Relaxed structures from a DFT study of Ge on Ga's site near the interface of amorphous Al2O3 on amorphous InGaZnO4

They can include metastable forms and reference structures, such as a clean host or a free molecule. Learned potentials proposed many of the starting structures, and made any amorphous part.

A periodic cell (Al52Ga19GeIn20O158Zn20, charge +1), relaxed in r2SCAN:
270
Lattice="11 0 0 0 11 0 0 0 25.6374" pbc="T T T"
Ge 8.086 3.706 0.224
O 7.63 9.452 0.16
O 0.27 9.841 0.212
In 2.708 3.98 0.522
Zn 6.76 0.076 0.694
Zn 3.571 0.552 0.653
O 5.772 7.259 0.694
O 7.87 5.283 1.117
In 3.679 7.561 1.08
O 1.507 7.755 1.121
In 9.424 9.015 1.076
O 5.98 3.224 1.154
O 3.981 5.412 1.309
Ga 5.903 5.42 1.256
In 0.213 6.174 1.301
O 9.089 2.961 1.524
O 3.367 9.809 1.542
O 3.057 2.211 1.637
Zn 0.028 2.789 1.601
O 0.33 0.866 1.706
Zn 1.499 9.695 1.821
O 5.61 0.325 2.215
O 0.859 4.394 2.246
O 9.693 7.342 2.473
Ga 5.836 2.104 2.566
O 8.82 10.414 2.607
Zn 8.338 5.761 2.989
Ga 10.388 0.217 3.139
O 6.276 5.664 3.134
O 4.324 7.767 3.12
Ga 2.888 1.99 3.448
In 4.35 9.918 3.439
Zn 8.853 2.852 3.474
O 0.421 9.628 3.483
O 1.084 6.644 3.61
O 7.207 1.947 3.781
O 4.635 2.652 3.898
Ga 1.292 4.796 4.035
Ga 10.749 7.876 3.961
O 2.891 0.295 4.101
Zn 4.945 4.697 4.144
O 9.259 4.558 4.227
Zn 2.897 7.105 4.264
O 10.067 1.503 4.375
O 1.675 2.934 4.408
In 6.062 7.417 4.399
O 6.128 9.488 4.435
In 7.61 10.937 4.416
O 3.141 5.174 4.625
Zn 1.627 10.091 5.017
O 7.975 6.966 5.087
O 3 8.775 5.198
Ga 5.689 2.352 5.559
O 6.173 4.138 5.605
Zn 0.078 2.69 5.651
O 10.722 8.021 5.749
O 8.944 10.146 5.823
O 0.742 4.783 5.891
In 8.256 5.011 5.975
O 6.665 0.92 6.088
O 5.088 6.763 6.158
In 2.711 3.945 6.379
O 4.082 2.233 6.567
In 8.759 8.217 6.712
Zn 0.301 6.432 6.757
O 0.98 10.637 6.774
In 3.927 8.226 6.994
Zn 2.746 0.804 7.106
O 9.7 2.478 7.125
In 9.934 0.356 7.186
O 1.444 2.422 7.188
Zn 5.63 5.309 7.408
O 9.435 6.239 7.417
O 4.203 10.318 7.397
O 1.815 7.512 7.624
O 7.445 4.427 7.821
O 7.011 8.767 7.815
In 6.36 10.793 7.8
Ga 0.911 9.122 7.863
O 3.942 4.441 8
Ga 4.323 2.663 8.534
O 10.173 8.918 8.472
O 8.332 0.34 8.557
In 8.017 2.544 8.552
O 6 1.878 8.653
In 0.212 3.041 8.784
Zn 8.539 5.523 9.048
O 3.279 1.117 9.104
O 4.209 8.246 9.114
O 10.844 0.973 9.308
O 5.916 6.037 9.295
Ga 3.859 10.136 9.309
O 1.95 9.669 9.359
Zn 2.249 7.507 9.607
O 9.445 3.828 9.658
In 6.318 8.088 9.663
Zn 1.568 0.477 9.973
O 1.629 3.908 10.006
O 5.636 10.39 9.958
Ga 9.98 7.962 10.099
O 8.314 7.093 10.223
O 4.482 3.369 10.386
Ga 4.685 5.232 10.37
O 0.454 6.937 10.402
In 9.287 0.219 10.534
Zn 5.951 1.408 10.576
O 7.882 1.785 10.709
O 3.176 6.33 10.802
Ga 2.81 2.999 11.176
O 9.742 9.366 11.325
O 2.059 1.387 11.563
In 1.183 5.341 11.627
In 9.139 3.082 11.715
O 3.438 9.315 11.763
O 5.406 5.875 12.038
Zn 7.493 6.387 11.989
Ga 4.237 7.464 11.974
O 5.949 8.397 11.986
O 5.144 1.211 12.28
O 10.974 3.652 12.303
Zn 5.098 10.289 12.255
O 10.053 1.014 12.473
O 8.112 4.678 12.473
O 2.778 4.166 12.577
Ga 0.861 1.258 12.917
Ga 9.823 8.941 13.146
Ga 2.315 9.112 13.247
O 8.336 7.77 13.281
Zn 4.321 4.836 13.437
O 0.567 8.287 13.411
O 3.242 7.355 13.492
Ga 5.947 2.014 13.676
O 7.811 2.205 13.75
O 0.538 5.634 13.653
Ga 6.715 8.455 13.807
O 1.538 10.765 13.772
O 5.87 3.819 14.02
O 6.299 10.216 14.037
Al 0.057 4 14.101
Al 7.724 4.09 14.088
O 0.774 2.362 14.348
O 9.546 10 14.622
Al 0.654 7.013 14.659
In 9.322 1.11 14.779
O 9.412 3.809 14.86
O 3.127 9.269 15.05
O 7.454 5.607 15.056
O 5.72 7.625 15.221
O 4.12 5.709 15.324
Al 3.642 7.537 15.303
O 5.338 1.459 15.369
Al 1.95 10.495 15.5
Al 6.203 10.942 15.648
O 1.986 6.788 15.748
O 10.237 7.301 15.655
O 3.064 3.395 15.761
Al 5.812 5.735 15.825
O 0.683 4.254 15.99
Al 8.664 6.539 16.012
Al 1.396 2.508 16.059
Al 2.461 5.051 16.058
O 7.836 0.348 16.212
Al 9.854 9.044 16.161
O 2.261 1 16.27
O 8.172 8.283 16.309
O 0.543 9.719 16.296
Al 4.608 2.79 16.364
O 10.517 1.884 16.529
Al 9.797 3.59 16.67
O 5.737 4.139 16.76
O 5.547 9.771 16.776
Al 6.518 8.242 16.919
O 8.065 2.855 17.246
O 8.948 5.191 17.173
O 3.966 7.691 17.281
O 6.644 6.418 17.368
Al 7.276 4.387 17.594
O 2.8 10.228 17.746
Al 7.89 1.189 17.761
O 2.517 5.2 17.84
O 4.314 1.984 17.892
Al 4.226 9.331 17.851
O 1.554 2.592 18.033
Al 1.071 9.648 17.988
Al 2.676 1.088 18.113
Al 2.724 6.884 18.292
O 10.149 9.143 18.342
O 10.344 3.555 18.476
O 1.381 8 18.464
O 6.483 0.553 18.636
Al 10.877 1.798 18.591
Al 1.159 4.302 18.662
O 6.745 8.534 18.698
O 0.859 0.212 18.801
O 9.301 0.84 18.752
O 0.156 5.795 18.867
Al 7.221 6.827 19.126
Al 10.715 7.505 19.129
Al 9.474 5.099 19.158
O 7.505 4.809 19.299
O 8.971 6.901 19.272
Al 5.138 1.558 19.432
O 4.577 9.38 19.648
Al 9.488 10.296 19.578
Al 6.397 10 19.787
O 3.397 0.948 19.867
O 3.433 6.741 19.921
O 5.958 6.426 20.328
O 0.406 1.903 20.407
O 6.032 2.871 20.376
O 1.801 4.22 20.392
O 8.023 10.134 20.482
Al 0.953 0.202 20.684
Al 4.836 7.776 20.726
Al 6.234 4.677 20.752
O 2.103 9.797 20.822
O 5.645 0.412 20.902
O 9.834 4.773 20.874
O 0.142 7.645 20.855
Al 3.765 10.535 20.915
Al 2.923 5.455 21.032
O 10.449 10.321 21.02
Al 1.119 2.998 21.524
O 6.189 8.807 21.473
O 4.368 4.577 21.629
Al 10.982 6.011 21.597
Al 6.623 1.79 21.727
Al 1.702 8.206 21.724
O 3.601 8.196 21.998
O 1.735 6.263 22.075
Al 7.639 9.551 22.102
O 7.321 4.856 22.201
O 8.288 2.329 22.338
Al 9.084 4.181 22.435
O 0.977 0.433 22.506
O 2.572 2.498 22.515
O 0.015 3.644 22.724
O 3.853 10.958 22.721
Al 10.623 10.171 22.817
Al 4.091 3.335 22.865
O 5.55 2.314 23.043
O 9.884 6.027 22.971
O 9.085 9 22.966
O 7.129 0.072 23.071
Al 2.429 0.861 23.297
O 0.786 8.811 23.251
Al 6.639 5.673 23.628
O 5.133 6.476 23.586
Al 4.196 7.907 23.612
Al 5.365 10.86 23.66
Al 8.446 1.25 23.763
Al 9.329 7.419 23.799
O 9.945 0.377 24.134
O 7.643 7.061 24.216
O 5.412 9.146 24.2
Al 0.017 3.884 24.445
O 9.227 3.979 24.472
O 4.017 3.396 24.639
O 2.879 8.012 24.738
O 6.6 4.324 24.788
Al 5.697 2.666 24.949
O 2.126 0.498 24.955
Al 1.102 8.369 24.993
Al 6.601 8.18 25.13
O 5.215 0.816 25.159
O 7.552 1.926 25.167
O 0.453 2.46 25.331
O 1.04 5.054 25.289
O 10.322 7.546 25.285
Al 0.39 0.661 25.454

A periodic cell (Al52Ga19GeIn20O158Zn20, charge +1), relaxed in r2SCAN:
270
Lattice="11 0 0 0 11 0 0 0 25.6374" pbc="T T T"
Ge 8.31 3.755 0.202
O 7.581 9.398 0.228
O 0.281 9.87 0.237
In 2.592 3.92 0.523
Zn 3.555 0.491 0.717
O 5.708 7.17 0.677
Zn 6.616 10.873 0.848
O 8.898 5.288 1.038
Ga 5.687 5.291 1.124
In 10.948 6.087 1.122
In 3.578 7.499 1.119
O 1.387 7.66 1.115
In 9.424 9.045 1.099
O 5.837 3.211 1.175
O 3.834 5.372 1.345
O 9 2.724 1.505
O 3.034 2.171 1.645
Zn 10.959 2.822 1.648
O 3.323 9.728 1.602
O 0.31 0.913 1.724
Zn 1.455 9.576 1.846
O 0.855 4.427 2.181
O 5.456 0.311 2.255
O 9.672 7.435 2.52
Ga 5.77 2.086 2.57
O 8.789 10.454 2.599
O 6.395 5.541 2.896
Zn 8.426 5.765 2.928
Ga 10.37 0.238 3.139
O 4.346 7.684 3.132
Ga 2.854 1.978 3.452
Zn 8.802 2.821 3.476
O 0.405 9.654 3.5
In 4.291 9.858 3.521
O 1.12 6.669 3.7
O 7.153 1.913 3.763
O 4.598 2.656 3.906
Zn 4.995 4.687 4.035
Ga 1.307 4.816 3.975
Ga 10.766 7.88 3.966
O 2.883 0.308 4.162
O 9.271 4.511 4.209
Zn 2.929 7.069 4.332
In 6.101 7.359 4.312
O 10.023 1.484 4.411
O 1.62 2.946 4.355
O 6.145 9.442 4.383
In 7.599 10.919 4.43
O 3.188 5.13 4.581
Zn 1.602 10.091 5.031
O 7.974 6.925 5.052
O 3.023 8.798 5.175
Ga 5.689 2.363 5.536
O 6.193 4.155 5.531
Zn 0.061 2.739 5.627
O 10.714 8.047 5.76
O 8.922 10.139 5.837
O 0.768 4.798 5.868
In 8.272 4.984 5.952
O 6.655 0.925 6.083
O 5.096 6.772 6.103
In 2.724 3.957 6.35
O 4.095 2.25 6.564
Zn 0.313 6.444 6.724
In 8.751 8.206 6.704
O 0.973 10.646 6.782
In 3.965 8.241 6.979
Zn 2.748 0.822 7.085
O 9.698 2.506 7.116
In 9.934 0.382 7.153
O 1.448 2.437 7.162
Zn 5.631 5.328 7.371
O 9.433 6.229 7.39
O 4.21 10.33 7.384
O 1.834 7.532 7.602
O 7.428 4.425 7.792
O 7.004 8.768 7.804
In 6.37 10.806 7.803
Ga 0.906 9.127 7.866
O 3.952 4.459 7.98
O 8.344 0.354 8.544
Ga 4.33 2.679 8.521
O 10.171 8.91 8.475
In 8.02 2.555 8.55
O 6.005 1.887 8.654
In 0.217 3.059 8.763
Zn 8.521 5.533 9.023
O 3.283 1.129 9.089
O 4.218 8.257 9.101
O 10.851 0.994 9.296
O 5.926 6.051 9.271
Ga 3.861 10.148 9.295
O 1.954 9.68 9.356
O 9.443 3.845 9.646
Zn 2.258 7.51 9.586
In 6.324 8.099 9.662
Zn 1.575 0.495 9.96
O 1.628 3.922 9.999
O 5.639 10.399 9.95
Ga 9.985 7.964 10.101
O 8.317 7.096 10.217
Ga 4.693 5.248 10.349
O 4.483 3.385 10.372
O 0.466 6.947 10.4
In 9.302 0.229 10.52
Zn 5.956 1.42 10.573
O 7.89 1.793 10.704
O 3.186 6.343 10.79
Ga 2.813 3.016 11.165
O 9.74 9.374 11.321
O 2.066 1.402 11.556
In 1.186 5.352 11.624
In 9.145 3.096 11.706
O 3.444 9.328 11.76
O 5.416 5.887 12.022
Zn 7.502 6.396 11.987
Ga 4.242 7.476 11.966
O 5.954 8.412 11.988
O 5.158 1.223 12.281
O 10.98 3.659 12.306
Zn 5.103 10.302 12.253
O 10.058 1.022 12.462
O 8.125 4.691 12.479
O 2.785 4.181 12.57
Ga 0.864 1.277 12.907
Ga 9.825 8.956 13.141
Ga 2.319 9.126 13.242
O 8.34 7.782 13.284
Zn 4.333 4.85 13.426
O 0.57 8.302 13.41
O 3.252 7.368 13.487
O 0.537 5.647 13.649
Ga 5.958 2.026 13.679
O 7.822 2.219 13.756
Ga 6.719 8.468 13.809
O 1.54 10.78 13.765
O 5.878 3.832 14.019
O 6.306 10.229 14.044
Al 0.058 4.013 14.104
Al 7.732 4.105 14.093
O 0.761 2.366 14.352
O 9.549 10.013 14.622
Al 0.657 7.026 14.655
In 9.334 1.124 14.781
O 9.415 3.829 14.872
O 3.129 9.284 15.046
O 7.459 5.621 15.067
O 5.728 7.641 15.228
O 4.126 5.724 15.32
Al 3.647 7.553 15.299
O 5.347 1.473 15.373
Al 1.948 10.509 15.493
O 1.991 6.804 15.741
O 10.242 7.312 15.656
Al 6.214 10.956 15.654
O 3.069 3.408 15.759
Al 5.816 5.751 15.833
O 0.693 4.27 15.985
Al 8.67 6.551 16.021
Al 1.401 2.522 16.058
Al 2.468 5.067 16.052
O 7.846 0.366 16.221
Al 9.859 9.056 16.157
O 2.262 1.01 16.27
O 8.179 8.294 16.326
O 0.547 9.73 16.298
Al 4.612 2.802 16.366
O 10.518 1.901 16.537
Al 9.794 3.603 16.68
O 5.738 4.153 16.766
O 5.559 9.789 16.788
Al 6.523 8.254 16.931
O 8.949 5.207 17.19
O 8.066 2.877 17.267
O 3.973 7.712 17.282
O 6.639 6.431 17.384
Al 7.269 4.406 17.615
Al 7.899 1.207 17.771
O 2.523 5.224 17.833
O 2.809 10.242 17.755
O 4.316 1.996 17.895
Al 4.236 9.349 17.861
O 1.562 2.609 18.026
Al 1.077 9.66 17.991
Al 2.678 1.1 18.114
Al 2.738 6.903 18.296
O 10.164 9.163 18.361
O 10.356 3.575 18.481
O 1.391 8.014 18.478
O 6.489 0.58 18.649
Al 10.89 1.815 18.593
Al 1.175 4.32 18.66
O 6.742 8.548 18.716
O 0.873 0.226 18.802
O 9.313 0.861 18.761
O 0.169 5.81 18.899
Al 7.225 6.841 19.146
Al 10.722 7.524 19.148
Al 9.479 5.12 19.156
O 7.49 4.834 19.323
O 8.976 6.92 19.268
Al 5.138 1.589 19.44
Al 9.503 10.321 19.592
O 4.585 9.408 19.664
Al 6.403 10.029 19.792
O 3.393 0.976 19.88
O 3.464 6.762 19.918
O 0.447 1.922 20.399
O 6.011 2.904 20.4
O 1.863 4.226 20.369
O 5.989 6.463 20.39
O 8.03 10.158 20.486
Al 0.98 0.221 20.687
Al 6.22 4.704 20.8
Al 4.845 7.809 20.751
O 2.127 9.815 20.848
O 5.644 0.447 20.912
O 9.797 4.801 20.876
O 0.134 7.665 20.876
Al 3.786 10.571 20.93
Al 2.939 5.485 21.032
O 10.469 10.361 21.031
Al 1.206 3 21.499
O 6.181 8.861 21.506
Al 10.975 6.013 21.611
Al 6.609 1.819 21.745
O 4.38 4.62 21.656
Al 1.699 8.224 21.741
O 3.604 8.177 22.032
O 1.734 6.276 22.062
Al 7.641 9.604 22.113
O 8.302 2.32 22.279
O 7.291 4.823 22.296
Al 9.081 4.154 22.409
O 1.004 0.477 22.514
O 2.625 2.526 22.555
O 0.091 3.693 22.646
O 3.883 10.976 22.745
Al 10.636 10.226 22.832
Al 4.126 3.398 22.921
O 9.871 6.057 22.978
O 9.095 9.068 22.958
O 7.122 0.101 23.105
O 5.593 2.397 23.095
Al 2.458 0.878 23.319
O 0.791 8.849 23.261
O 5.126 6.451 23.645
Al 6.67 5.724 23.692
Al 4.169 7.879 23.654
Al 5.379 10.827 23.702
Al 8.447 1.319 23.769
Al 9.321 7.48 23.758
O 9.952 0.441 24.155
O 7.639 7.139 24.19
O 5.381 9.126 24.247
O 9.297 3.865 24.338
Al 0.092 3.873 24.362
O 4.084 3.471 24.695
O 2.848 8.006 24.772
O 2.148 0.516 24.977
Al 5.712 2.617 25.027
Al 1.065 8.364 25.006
O 7.526 2.118 25.081
O 6.738 4.622 25.143
O 5.243 0.781 25.205
O 1.05 5.081 25.186
O 10.279 7.636 25.241
Al 6.558 8.143 25.166
O 0.516 2.509 25.36
Al 0.414 0.693 25.497

A periodic cell (Al52Ga19GeIn20O158Zn20, charge +1), relaxed in r2SCAN:
270
Lattice="11 0 0 0 11 0 0 0 25.6374" pbc="T T T"
Ge 8.22 3.746 0.235
O 7.585 9.419 0.206
O 0.226 9.838 0.185
In 2.717 4.041 0.485
Zn 3.429 0.593 0.681
O 5.703 7.218 0.674
Zn 6.595 10.89 0.811
O 5.48 3.209 1.109
O 9.056 5.13 1.095
Ga 5.659 5.332 1.131
In 3.586 7.612 1.111
O 1.388 7.69 1.111
In 9.404 9.006 1.12
In 0.005 6.053 1.154
O 3.818 5.497 1.365
O 3.331 9.844 1.587
O 0.262 0.753 1.739
O 2.745 2.227 1.652
O 8.1 2.77 1.732
Zn 0.618 2.611 1.822
Zn 1.437 9.667 1.808
O 0.894 4.428 2.247
O 5.701 0.424 2.343
Ga 6.212 2.232 2.479
O 9.705 7.406 2.527
O 8.8 10.396 2.667
O 6.431 5.545 2.869
Zn 8.467 5.724 2.922
O 4.388 7.765 3.103
Ga 10.367 0.16 3.229
Ga 3.075 2.051 3.486
Zn 8.939 2.844 3.512
O 0.469 9.632 3.531
In 4.38 9.934 3.486
O 1.177 6.684 3.696
O 4.788 2.703 3.8
O 7.25 1.993 4.017
Ga 1.387 4.842 4.01
Ga 10.809 7.87 3.974
O 2.984 0.358 4.142
Zn 5.053 4.694 4.052
O 9.348 4.552 4.238
Zn 2.979 7.122 4.307
In 6.123 7.366 4.318
O 10.185 1.556 4.359
O 1.775 2.97 4.379
O 6.159 9.436 4.43
In 7.58 10.921 4.467
O 3.259 5.186 4.593
Zn 1.696 10.143 5.018
O 7.996 6.942 5.061
O 3.084 8.831 5.174
Ga 5.815 2.368 5.487
O 6.234 4.2 5.564
Zn 0.174 2.732 5.651
O 10.74 8.027 5.767
O 9.007 10.164 5.802
O 0.837 4.795 5.884
In 8.313 5.004 5.962
O 6.657 0.88 6.149
O 5.142 6.787 6.117
In 2.805 3.967 6.35
O 4.177 2.271 6.522
Zn 0.343 6.433 6.738
In 8.787 8.223 6.696
O 1.024 10.652 6.771
In 4.002 8.25 6.978
Zn 2.827 0.835 7.082
O 9.763 2.487 7.118
In 9.982 0.365 7.187
O 1.525 2.442 7.176
Zn 5.68 5.322 7.368
O 9.468 6.24 7.404
O 4.232 10.33 7.41
O 1.872 7.527 7.596
O 7.483 4.414 7.801
O 7.055 8.773 7.824
Ga 0.949 9.125 7.842
In 6.389 10.799 7.861
O 4 4.46 8.004
In 8.062 2.543 8.546
Ga 4.377 2.674 8.512
O 10.214 8.924 8.467
O 8.381 0.346 8.562
O 6.044 1.89 8.681
In 0.259 3.049 8.763
Zn 8.564 5.524 9.032
O 3.319 1.138 9.094
O 4.253 8.246 9.105
O 10.882 0.986 9.305
O 5.963 6.034 9.275
Ga 3.881 10.132 9.314
O 1.981 9.672 9.352
O 9.482 3.833 9.648
Zn 2.279 7.499 9.578
In 6.355 8.078 9.665
Zn 1.609 0.488 9.954
O 1.653 3.921 10.002
O 5.654 10.396 9.979
Ga 10.012 7.967 10.09
O 8.349 7.088 10.222
Ga 4.71 5.237 10.334
O 4.51 3.373 10.383
O 0.487 6.942 10.395
In 9.325 0.227 10.535
Zn 5.97 1.454 10.598
O 7.91 1.79 10.712
O 3.202 6.33 10.781
Ga 2.836 3.004 11.162
O 9.752 9.364 11.323
O 2.074 1.397 11.557
In 1.2 5.344 11.626
In 9.159 3.098 11.699
O 3.451 9.314 11.757
O 5.422 5.874 12.02
Zn 7.507 6.383 11.983
Ga 4.248 7.462 11.961
O 5.962 8.392 11.985
Zn 5.12 10.289 12.233
O 5.153 1.212 12.287
O 10.989 3.654 12.307
O 10.061 1.015 12.476
O 8.114 4.672 12.477
O 2.787 4.166 12.571
Ga 0.871 1.27 12.908
Ga 9.82 8.936 13.141
Ga 2.319 9.111 13.235
O 8.336 7.76 13.287
Zn 4.334 4.841 13.415
O 0.566 8.288 13.414
O 3.248 7.352 13.479
Ga 5.946 2.01 13.69
O 0.543 5.634 13.653
O 7.808 2.201 13.772
Ga 6.713 8.444 13.81
O 1.536 10.765 13.758
O 5.866 3.816 14.024
O 6.293 10.204 14.041
Al 0.05 4.004 14.105
Al 7.72 4.086 14.09
O 0.751 2.356 14.352
O 9.525 9.986 14.623
Al 0.646 7.014 14.659
In 9.317 1.095 14.776
O 9.404 3.831 14.868
O 3.112 9.262 15.047
O 7.437 5.6 15.066
O 5.708 7.617 15.225
O 4.105 5.7 15.318
Al 3.634 7.53 15.293
O 5.323 1.448 15.376
Al 1.929 10.486 15.487
Al 6.189 10.929 15.649
O 1.978 6.787 15.748
O 10.226 7.29 15.657
O 3.045 3.386 15.762
Al 5.793 5.721 15.829
O 0.671 4.253 15.993
Al 8.655 6.525 16.01
Al 1.377 2.504 16.059
Al 2.448 5.045 16.052
O 7.82 0.339 16.219
Al 9.831 9.033 16.164
O 2.231 0.988 16.268
O 8.153 8.261 16.32
O 0.523 9.709 16.287
Al 4.586 2.778 16.364
O 10.489 1.882 16.529
Al 9.765 3.585 16.674
O 5.71 4.127 16.767
O 5.534 9.763 16.783
Al 6.495 8.224 16.926
O 8.919 5.188 17.193
O 8.036 2.856 17.258
O 3.949 7.686 17.279
O 6.605 6.401 17.388
Al 7.24 4.386 17.615
O 2.778 10.218 17.747
Al 7.861 1.187 17.762
O 2.49 5.197 17.837
Al 4.205 9.325 17.848
O 4.279 1.972 17.89
O 1.526 2.584 18.027
Al 1.048 9.638 17.978
Al 2.641 1.076 18.108
Al 2.7 6.882 18.28
O 10.116 9.134 18.333
O 10.319 3.549 18.478
O 1.35 7.99 18.462
O 6.452 0.559 18.648
Al 10.85 1.788 18.582
O 9.274 0.831 18.747
Al 1.133 4.295 18.653
O 6.715 8.523 18.71
O 0.836 0.201 18.79
O 0.127 5.786 18.892
Al 7.19 6.815 19.144
Al 10.683 7.499 19.132
Al 9.444 5.088 19.165
O 7.465 4.8 19.329
O 8.94 6.891 19.288
Al 5.094 1.56 19.43
Al 9.448 10.287 19.571
O 4.544 9.378 19.651
Al 6.359 9.998 19.785
O 3.352 0.95 19.87
O 3.41 6.741 19.911
O 0.385 1.889 20.394
O 5.965 2.872 20.396
O 1.781 4.206 20.381
O 5.944 6.431 20.374
O 7.981 10.143 20.485
Al 0.925 0.188 20.672
Al 4.799 7.777 20.733
Al 6.18 4.676 20.796
O 2.083 9.789 20.835
O 5.586 0.407 20.906
O 9.786 4.752 20.887
O 0.102 7.646 20.858
Al 3.738 10.544 20.918
Al 2.881 5.46 21.017
O 10.422 10.31 21.002
Al 1.102 2.983 21.507
O 6.139 8.819 21.487
O 4.331 4.592 21.616
Al 10.93 6.009 21.598
Al 6.558 1.777 21.729
Al 1.663 8.199 21.73
O 3.567 8.15 22.021
O 1.689 6.252 22.063
Al 7.59 9.567 22.105
O 8.24 2.29 22.264
O 7.238 4.796 22.309
Al 9.039 4.118 22.423
O 0.928 0.43 22.5
O 2.551 2.492 22.515
O 10.995 3.58 22.72
O 3.8 10.946 22.744
Al 4.065 3.348 22.843
Al 10.574 10.177 22.803
O 9.049 9.025 22.941
O 9.837 6.03 22.97
O 7.056 0.067 23.09
O 5.507 2.318 23.069
O 0.741 8.809 23.245
Al 2.373 0.861 23.295
Al 4.147 7.862 23.64
Al 8.364 1.287 23.748
Al 6.64 5.711 23.71
O 5.09 6.424 23.653
Al 5.308 10.821 23.683
Al 9.301 7.449 23.763
O 9.86 0.39 24.119
O 7.614 7.129 24.191
O 5.359 9.117 24.221
Al 10.971 3.798 24.444
O 9.176 3.879 24.351
O 4.033 3.488 24.603
O 2.825 8.032 24.757
O 2.005 0.639 24.966
O 7.419 2.088 25.033
Al 5.6 2.564 25.014
Al 1.027 8.345 24.994
O 5.125 0.75 25.206
O 6.729 4.682 25.223
O 1.043 4.967 25.2
O 10.263 7.579 25.248
Al 6.552 8.167 25.15
Al 0.243 0.659 25.468
O 0.117 2.445 25.519
